Calculated properties

VPt3Se5Te3 (P3m1), Bi(Pt) (site 3 of 3), 1 of 9 replaced by rVV10 → ΔE_sub 1.39 eV